First-principles data

crystal  symmetry  system  method  remark  result
Sc3P  Pnma, orthorhombic  r2SCAN structure, axes c < a < b  HSE06 + Boltzmann transport with a constant mean free path  the same calculation in r2SCAN missed its lab check; the mean Hall coefficient's sign depends on the scattering that is assumed  Hall carrier density at 295 K from the absolute value of the average Hall coefficient 2.84 ×10²² cm⁻³; μ_Hall/ℓ (T = 295 K, MFP ℓ in nm) 0.285 cm² V⁻¹ s⁻¹
LiMo6S8  R-3  r2SCAN structure  HSE06 + Boltzmann transport with a constant mean free path  the same calculation in r2SCAN missed its lab check  Hall carrier density at 295 K from the absolute value of the average Hall coefficient 7.47 ×10²² cm⁻³; μ_Hall/ℓ (T = 295 K, MFP ℓ in nm) 0.238 cm² V⁻¹ s⁻¹
RuZr5Sb3  P63/mcm, hexagonal  r2SCAN structure  LAK + Boltzmann transport with a constant mean free path  the same calculation in r2SCAN missed its lab check; the mean Hall coefficient's sign depends on the scattering that is assumed  Hall carrier density at 295 K from the absolute value of the average Hall coefficient 4.48 ×10²² cm⁻³; μ_Hall/ℓ (T = 295 K, MFP ℓ in nm) 0.681 cm² V⁻¹ s⁻¹
Zr5GeSb3  P63/mcm  r2SCAN structure  r²SCAN + Boltzmann transport with a constant mean free path  this method missed its lab check  Hall carrier density at 295 K from the absolute value of the average Hall coefficient 0.525 ×10²² cm⁻³; μ_Hall/ℓ (T = 295 K, MFP ℓ in nm) 4.73 cm² V⁻¹ s⁻¹
Ta5Sb4  I4/m, tetragonal  r2SCAN structure  HSE06 + Boltzmann transport with a constant mean free path  the same calculation in r2SCAN missed its lab check  Hall carrier density at 295 K from the absolute value of the average Hall coefficient 1.27 ×10²² cm⁻³; μ_Hall/ℓ (T = 295 K, MFP ℓ in nm) 1.91 cm² V⁻¹ s⁻¹
NbS3-HP  -  r2SCAN structure, axes b < a < c  HSE06 + Boltzmann transport with a constant mean free path  the same calculation in r2SCAN missed its lab check; without dispersion, so weakly bound layers or chains may lie too far apart; so anisotropic that a polycrystal's value can lie far from the mean; numerically unsure, as it hardly conducts in one direction  Hall carrier density at 295 K from the absolute value of the average Hall coefficient 0.159 ×10²² cm⁻³
Ti5Al2C3  R-3m  r2SCAN structure  HSE06 + Boltzmann transport with a constant mean free path  the same calculation in r2SCAN missed its lab check; so anisotropic that a polycrystal's value can lie far from the mean  Hall carrier density at 295 K from the absolute value of the average Hall coefficient 3.02 ×10²² cm⁻³; μ_Hall/ℓ (T = 295 K, MFP ℓ in nm) 1.08 cm² V⁻¹ s⁻¹
θ-Ni2Si  -  r2SCAN structure  HSE06 + Boltzmann transport with a constant mean free path  the same calculation in r2SCAN missed its lab check; the lattice has imaginary phonons at 295 K in one or more functionals  Hall carrier density at 295 K from the absolute value of the average Hall coefficient 7.19 ×10²² cm⁻³; μ_Hall/ℓ (T = 295 K, MFP ℓ in nm) 1.07 cm² V⁻¹ s⁻¹